DFT results

At the r2SCAN with independent particles and r2SCAN+rVV10's gap, at long wavelengths level, SrSnSeS (P4mm) (gap: own, wavelength: 589, thickness: 500) shows a static refractive index in the independent-particle approximation of 4.04 and an independent-particle birefringence Δn in the long-wavelength limit of 1.576.

According to r2SCAN+rVV10 with independent particles and HSE06's gap, at long wavelengths, KNaLuF$_{5}$ (C222$_{1}$) (gap: HSE06, wavelength: 589, thickness: 500) has a static refractive index in the independent-particle approximation of 1.43 and an independent-particle birefringence Δn in the long-wavelength limit of 0.008.

At the r2SCAN with independent particles and G0W0's gap, at long wavelengths level, Li$_{3}$LaSbAs (P2/m) (gap: G0W0, wavelength: 1064, thickness: 500) shows a static refractive index in the independent-particle approximation of 3.37 and an independent-particle birefringence Δn in the long-wavelength limit of 0.071.

At the r2SCAN+rVV10 with independent particles and HSE06's gap, at long wavelengths level, SrAsBr (P2$_{1}$/m) (gap: HSE06, wavelength: 589, thickness: 500) shows a static refractive index in the independent-particle approximation of 2.63 and an independent-particle birefringence Δn in the long-wavelength limit of 0.524.

At the PBEsol with independent particles and HSE06's gap, at long wavelengths level, Ca$_{3}$BeTiN$_{4}$ (Pnna) (gap: HSE06, wavelength: 589, thickness: 500) shows a static refractive index in the independent-particle approximation of 2.38 and an independent-particle birefringence Δn in the long-wavelength limit of 0.103.

At the r2SCAN+rVV10 with independent particles and HSE06's gap, at long wavelengths level, LaAgCdAs$_{2}$ (P3m1) (gap: HSE06, wavelength: 2000, thickness: 500) shows a static refractive index in the independent-particle approximation of 3.76 and an independent-particle birefringence Δn in the long-wavelength limit of 0.070.

At the r2SCAN+rVV10 with independent particles and HSE06's gap, at long wavelengths level, ordered Hg$_{0.25}$Cd$_{0.75}$Se (C2/m) (gap: HSE06, wavelength: 589, thickness: 500) shows a static refractive index in the independent-particle approximation of 2.78 and an independent-particle birefringence Δn in the long-wavelength limit of 0.605.

At the r2SCAN+rVV10 with independent particles and HSE06's gap, at long wavelengths level, Li$_{2}$ThCl$_{6}$ (P$\bar{3}$1m) (gap: HSE06, wavelength: 589, thickness: 500) shows a static refractive index in the independent-particle approximation of 1.77 and an independent-particle birefringence Δn in the long-wavelength limit of 0.001.

According to r2SCAN+rVV10 with independent particles and HSE06's gap, at long wavelengths, CaAuCl3 (P2/m) (gap: HSE06, wavelength: 589, thickness: 500) has a static refractive index in the independent-particle approximation of 1.77 and an independent-particle birefringence Δn in the long-wavelength limit of 0.174.

At the r2SCAN+rVV10 with independent particles and G0W0's gap, at long wavelengths level, Nb$_{2}$TeSI$_{2}$ (Imm2) (gap: G0W0, wavelength: 1064, thickness: 500) shows a static refractive index in the independent-particle approximation of 3.42 and an independent-particle birefringence Δn in the long-wavelength limit of 0.059.

According to r2SCAN with independent particles and G0W0's gap, at long wavelengths, Ba$_{3}$SnH$_{2}$ (Cmcm) (gap: G0W0, wavelength: 1064, thickness: 500) has a static refractive index in the independent-particle approximation of 3.41 and an independent-particle birefringence Δn in the long-wavelength limit of 0.166.

According to r2SCAN+rVV10 with independent particles and HSE06's gap, at long wavelengths, K$_{2}$NaPO$_{4}$ (I$\bar{4}$) (gap: HSE06, wavelength: 589, thickness: 500) has a static refractive index in the independent-particle approximation of 1.54 and an independent-particle birefringence Δn in the long-wavelength limit of 0.001.

According to PBE with independent particles and HSE06's gap, at long wavelengths, LiCuHfSe3 (Cmc21) (gap: HSE06, wavelength: 589, thickness: 500) has a static refractive index in the independent-particle approximation of 3.00 and an independent-particle birefringence Δn in the long-wavelength limit of 0.455.

According to r2SCAN with independent particles and r2SCAN's gap, at long wavelengths, Ca(N$_{3}$)$_{2}$ (Fddd) (gap: own, wavelength: 589, thickness: 500) has a static refractive index in the independent-particle approximation of 2.01 and an independent-particle birefringence Δn in the long-wavelength limit of 0.754.

According to r2SCAN with independent particles and HSE06's gap, at long wavelengths, KBaGeP$_{2}$ (Fmmm) (gap: HSE06, wavelength: 589, thickness: 50) has a static refractive index in the independent-particle approximation of 2.94 and an independent-particle birefringence Δn in the long-wavelength limit of 0.633.

At the r2SCAN with independent particles and r2SCAN's gap, at long wavelengths level, AuSbTe (C2/c) (gap: own, wavelength: 589, thickness: 500) shows a static refractive index in the independent-particle approximation of 5.44 and an independent-particle birefringence Δn in the long-wavelength limit of 0.859.